CAM-B3LYP run on orthorhombic In₄NP₃ in Pmm2, P_In (q = 0) center (next to 1 N), 32-atom cell finished: calculated largest energy gap near the Fermi level = 2.512 eV, calculated E_gap (HOMO-LUMO) = 2.512 eV